B8P3As4Sb (Pm) was studied in r²SCAN+D3(BJ)-ATM (remark: doubtful), where its mean electronic dielectric constant ε_∞ equals 9.402 and its long-wavelength refractive index n_∞ averaged over polarisation directions equals 3.066.

Within PBEsol, Ba3P2O2Se6 (P-3m1) (-1.5% biaxial strain parallel to (0001)) (remark: doubtful) is found to have a mean electronic dielectric constant ε_∞ of 5.745 and a long-wavelength refractive index n_∞ averaged over polarisation directions of 2.397.

Within r²SCAN+D3(BJ), CaMgSn2O6 (R3) is found to have a mean electronic dielectric constant ε_∞ of 3.608, a long-wavelength refractive index n_∞ averaged over polarisation directions of 1.900 and an optical birefringence (extraordinary minus ordinary) of -0.099.

YScAl2N4 (P2/m) was studied in PBEsol (remark: doubtful), where its mean electronic dielectric constant ε_∞ equals 8.216 and its long-wavelength refractive index n_∞ averaged over polarisation directions equals 2.866.

K2ScSbS4 (P2/m) was studied in r2SCAN, where its mean electronic dielectric constant ε_∞ equals 6.557 and its long-wavelength refractive index n_∞ averaged over polarisation directions equals 2.561.

K4InI3Br2 (C2/m) (+3% uniaxial strain along [010]) was studied in r2SCAN, where its mean electronic dielectric constant ε_∞ equals 3.144 and its long-wavelength refractive index n_∞ averaged over polarisation directions equals 1.773.

Within r²SCAN+D3(BJ), K2Na2SiO4 (C2/m) (remark: doubtful) is found to have a mean electronic dielectric constant ε_∞ of 3.485 and a long-wavelength refractive index n_∞ averaged over polarisation directions of 1.867.

LiZrPtGa (F-43m) was studied in HLE16 (remark: doubtful), where its mean electronic dielectric constant ε_∞ equals 22.24 and its long-wavelength refractive index n_∞ averaged over polarisation directions equals 4.716.